ordered Hg₀.₂₅Zn₀.₇₅O (Pmn2₁, No. 31), at 300 K
functional: r2SCAN
median free path (heat carriers): 14 nm
median speed (heat carriers): 1.8 km/s
median lifetime (heat carriers): 9.6 ps